Calculated properties

- SnSi3 (No. 160), +1.5% uniaxial strain along [11-20], other dimensions held: PET-OMAD-S (machine-learned potential) strain-induced change in total energy 1.875 meV/atom, stress along the uniaxial loading direction (positive for tension) 1.725 GPa
- Ba2CaWO6 (I4/m): PET-OMAD-S (machine-learned potential) GH 51.98 GPa, isotropic Young's modulus in the Voigt–Reuss–Hill (VRH) scheme 135.9 GPa, C11 193.7 GPa, C12 79.95 GPa, C13 70.91 GPa, C33 227.4 GPa
- Cu3Mn (Pmmm): MACE-MPA-0 (machine-learned potential) (remark: not the ground state) GH 46.29 GPa, isotropic Young's modulus in the Voigt–Reuss–Hill (VRH) scheme 123.7 GPa, ν (Hill average) 0.336, polycrystalline longitudinal sound velocity 4.813 km s⁻¹, S-wave velocity of the polycrystalline material 2.393 km s⁻¹, Debye temperature derived from elastic moduli 343.5 K
- BeCl2 (No. 164): GW (G0W0 from PBE) calculated Eg 8.02 eV
- KLaSn2O6 (P4/mmm): MACE-MPA-0 (machine-learned potential) (remark: without LO-TO splitting) highest optical phonon frequency at Γ 705 cm-1
- Zr2CoLiF11 (No. 12): PBE+U highest spin moment of any atom 2.810 μB
- CdSnO2 (No. 99): HSE06@PBE calculated Eg 1.06 eV
- GeSiN2O (Cm), +1.5% biaxial strain in the (001) plane: GGA-PBE avg. in-plane stress (+ = tension) 4.233 GPa